DFT results

NaSbBr4 (No. 15) was studied in r²SCAN+rVV10 shifted to the HSE06 gap, where its direct absorption onset at α = 1 μm⁻¹ equals 3.43 eV, its calculated absorption threshold measured from the band-gap energy equals 0.01 eV, its direct absorption onset at α = 10 μm⁻¹ equals 3.72 eV, its α_dir(589 nm) equals 0.00 per μm and its theoretical maximum power conversion efficiency of a 0.5 μm thick solar cell from direct absorption equals 1.5 %.

Within r2SCAN meta-GGA, ScZr2Al2 (P4/mbm) is found to have a perceptual lightness L* of 71, a CIELAB red-green coordinate a* of 1, a b* of 4 and a C* value in CIELAB color space of 4.